DFT results

According to HISS, a (11-20)-oriented surface of Rb₂AgRhCl₆ (space group #164) (10.4 Å slab) has an ionization energy of 7.14 eV.
At the PBEsol level, Pb substituting for Lu in fergusonite LuNbO4 (space group C2/c) (1 in 4) shows a substitutional energy of 7.67 eV.
In experiments on Mg2GeO4 (spinel, Fd-3m), the optical gap is 5.1 eV (film, spectroscopic ellipsometry). According to PBE0-1/3, magnesium orthogermanate (space group #227) has a theoretical largest E_g near the Fermi energy of 6.825 eV and a theoretical HOMO-LUMO gap of 6.825 eV.
At the HSEsol level, an atomically thin sheet of HfZrS₂Te₂ shows a theoretical HOMO-LUMO gap of 0.000 eV.
As measured, Ca3Nb2O8 (phase not stated) has a density of 4.23 g/cm³. At the r²SCAN level, Ca₃Nb₂O₈ (space group #12) shows a ρ_calc of 3.791 g/cm³, a mean nearest-neighbor separation of 1.947 Å, a lattice parameter along the a axis of 10.42 Å, a cell parameter along the b axis of 5.919 Å, a cell parameter along the c axis of 6.708 Å and a lattice angle β of the conventional cell of 113.2 degrees.
According to r²SCAN, a P-for-O substitution (P_O) (site 4 of 4) in haradaite (SrVSi₂O₇) (1/28 substitution) has a lattice parameter along the a axis of 5.362 Å, a cell parameter along the b axis of 15.05 Å, a cell parameter along the c axis of 7.065 Å, a mean nearest-neighbor distance d_NN of the dopant site of 2.143 Å and a volumetric strain based on volume per atom of 4.562 %.
According to r2SCAN+rVV10, O substituting for N in CrNbCN (space group P4/mmm) (1 in 8) has a substitutional energy of -1.90 eV.
At the r2SCAN+D3(BJ)-ATM level, a neutral missing Cu atom (v_Cu) in PdCuGaO₄ (space group #74) (periodic cell with 28 atoms) shows a total spin magnetic moment of the cell of 1 μ_B and a largest on-site spin moment of 0.377 μ_B.
At the r2SCAN+SOC level, the (001) surface of V3Ru (space group Cmcm) (8.4 Å film) shows a surface energy σ of 3.06 J m⁻².
According to r²SCAN, Au₃Ag₂ (space group #139) has a cell volume per atom of 17.4 A^3/atom.
According to r²SCAN, AgZnPS₄ (space group #82) has a lattice parameter along the a axis of 5.784 Å and a cell parameter along the c axis of 9.274 Å.
According to MACE-MPA-0 (machine-learned potential), Ag12SiGeS2O16 (space group I-4m2) has a transverse elastic wave velocity in the polycrystal of 1.846 km s⁻¹ and a Debye temperature from elastic constants of 253.7 K.
At the BEEF-vdW level, CrRu₂ (space group #12) shows a theoretical band gap E_g of 0.00 eV.
At the PBEsol level, Co2NiCu3 (space group P3m1) shows a cell volume per atom of 10.9 A^3/atom.
At the r²SCAN level, a (0 0 1)-oriented surface of FeCo₃Ge (space group #63) (4.0 Å slab) shows a magnetic moment of 1.67 μB/atom.
According to PBEsol, a Bi-for-Se substitution (Bi_Se) (site 2 of 3) in Rb₂Sb₂SSe₃ (space group #1) (1/12 substitution) has a total spin magnetic moment of the cell of 1 μ_B and a largest on-site spin moment of 0.284 μ_B.
At the mBEEF level, a neutral missing Li atom (v_Li) in NaLiMnS₂ (space group #1) (relative to the pure elements, supercell of 30 atoms) (remark: doubtful: it includes the strain energy of another functional's geometry) shows an E_f of 3.33 eV.
According to LDA, a F-for-O substitution (F_O) (site 2 of 2) in ZnCr₂SnO₆ (space group #146) (1/24 substitution) (remark: doubtful: it includes the strain energy of another functional's geometry) has a substitutional energy of 0.88 eV.
At the HSE06 level, a neutral missing O atom (v_O) (next to 1 Ge and 2 Hf) in Hf₂SnGeO₈ (space group #10) (periodic cell with 24 atoms) shows a theoretical largest E_g near the Fermi energy of 2.512 eV and a theoretical HOMO-LUMO gap of 2.512 eV.
At the HSE06 level, a neutral missing Rh atom (v_Rh) in Y₂Rh₃Si (space group #194) (periodic cell with 36 atoms) shows a density of states N(E) averaged over approximately E_F ± 0.4 eV of 0.417 states/eV per atom.
At the HSE06 level, a neutral missing La atom (v_La) in La₂Ir₄RhGe₃ (space group #115) (periodic cell with 30 atoms) shows a density of states N(E) averaged over approximately E_F ± 0.4 eV of 0.410 states/eV per atom.
According to PET-OMat-S (machine-learned potential), CoPt₄Zn (space group #123) has a G_H of 75.74 GPa, an E_Hill of 201.8 GPa, a single-crystal elastic constant C11 of 355.6 GPa, a single-crystal elastic constant C12 of 101.4 GPa, a single-crystal elastic constant C13 of 158.2 GPa and a single-crystal elastic constant C33 of 264.3 GPa.
At the SOGGA level, In₃AlGaP₅ (space group #6) shows a cell volume per atom of 23.0 A^3/atom.
According to r2SCAN-L, neutral H at an interstitial site (Hᵢ) in copper(II) oxide (space group #87) (periodic cell with 32 atoms) has a density of states N(E) averaged over approximately E_F ± 0.4 eV of 0.538 states/eV per atom.